formula & space group & method & theoretical bandgap [eV] \\
\hline
manganese gallium oxide (MnGaO$_3$) & P6$_3$/mmc & PBEsol+SOC & 0.0 \\